Calculated properties

dimerized Ge(100)-(2×1) with one terminal Ge-Cl bond per dimer atom, etch step (*Ge)2(*GeCl)GeCl + HF(g) → (*Ge)2GeClF + *GeHCl (HF breaking the Ge-Ge dimer bond), 1.28 nm² cell by r2SCAN+rVV10 → equilibrium length of the product's new Ge-F bond 1.76 angstrom, equilibrium length of the product's new Ge-H bond 1.51 angstrom
Si0.5Ge0.5(100)-(2×1), with one H on each dimer atom, etch step (*Ge)2(*SiH)GeH + F2(g) → (*Ge)2GeHF + *SiHF (F2 breaking the Ge-Si dimer bond), 1.22 nm² cell by r2SCAN+rVV10 (remark: one random arrangement of the alloy) → d_Ge-F (new bond, product) 1.77 angstrom, d_Si-F (new bond, product) 1.60 angstrom